{"formula": "CsCl-type InRh", "sg": "Pm3̄m", "case": "substitutional silicon on the rhodium site (SiRh), 1 in 16", "xc": "r2SCAN+SOC", "remark": "doubtful: it includes the strain energy of another functional's geometry", "substitution energy [eV]": 2.96}
{"formula": "scandium monosulfide (ScS)", "sg": "P6₃/mmc", "case": "substitutional yttrium on the scandium site (YSc), 1 in 18", "xc": "optB88-vdW", "remark": "doubtful: it includes the strain energy of another functional's geometry", "substitution energy [eV]": 0.08}
{"formula": "Ba2LaRuO6", "sg": "P-1", "case": "Ir substituting for Ru, 1 in 4", "xc": "HSE06 hybrid DFT", "remark": "not the ground state; doubtful: it includes the strain energy of another functional's geometry", "substitution energy [eV]": 1.24}
{"formula": "BaMgPt₂Zn", "sg": "I4̄m2", "case": "substitutional iridium on the platinum site (IrPt), 1 in 10", "xc": "r2SCAN meta-GGA", "substitution energy [eV]": 1.32}
{"formula": "CdHg₂Te₃", "sg": "Pm", "case": "substitutional gallium on the mercury site (GaHg) (site 3 of 4), 1 in 8", "xc": "r2SCAN meta-GGA", "substitution energy [eV]": 0.16}
{"formula": "Co₃CuTaTi", "sg": "R3m", "case": "substitutional zirconium on the titanium site (ZrTi), 1 in 4", "xc": "r2SCAN+rVV10", "substitution energy [eV]": 0.07}
{"formula": "Cr₂W", "sg": "Fd3̄m", "case": "substitutional titanium on the chromium site (TiCr), 1 in 16", "xc": "GGA-PBEsol", "substitution energy [eV]": 0.16}
{"formula": "Zr5TiN6", "sg": "C2/m", "case": "Hf substituting for Zr (site 1 of 3), 1 in 15", "xc": "r2SCAN meta-GGA", "remark": "doubtful", "substitution energy [eV]": 0.05}
{"formula": "diindium pentatelluride (In₂Te₅)", "sg": "P1", "case": "substitutional silicon on the indium site (SiIn) (site 2 of 2), 1 in 8", "xc": "r2SCAN+rVV10", "remark": "doubtful: it includes the strain energy of another functional's geometry", "substitution energy [eV]": 1.81}
{"formula": "La₂O₆PtZn", "sg": "C2/m", "case": "substitutional gallium on the zinc site (GaZn), 1 in 4", "xc": "GGA-PBEsol", "substitution energy [eV]": -0.02}
{"formula": "rock-salt scandium mononitride", "case": "substitutional lutetium on the scandium site (LuSc), 1 in 16", "xc": "r2SCAN meta-GGA", "substitution energy [eV]": 0.43}
{"formula": "AgIrRu₆", "sg": "P4/mmm", "case": "substitutional palladium on the silver site (PdAg), 1 in 4", "xc": "GGA-PBEsol", "substitution energy [eV]": -1.36}
{"formula": "In5P2AsSb2", "sg": "I-4m2", "case": "Pb substituting for In (next to 2 P and 2 Sb), 1 in 25", "xc": "r2SCAN meta-GGA", "remark": "doubtful: the k-mesh, or the interpolation on it, may be too coarse", "substitution energy [eV]": 1.13}
{"formula": "α-stannous oxide", "case": "substitutional molybdenum on the tin site (MoSn), 1 in 16", "xc": "DFT-LDA", "remark": "doubtful: it includes the strain energy of another functional's geometry", "substitution energy [eV]": 2.69}
{"formula": "CoCuTi₂", "sg": "Fm3̄m", "case": "substitutional nickel on the copper site (NiCu), 1 in 8", "xc": "PET-OMat-S (machine-learned potential)", "substitution energy [eV]": -0.65}
{"formula": "Co2AlSi2", "sg": "P-3m1", "case": "As substituting for Al, 1 in 6", "xc": "r2SCAN+SOC", "substitution energy [eV]": 1.45}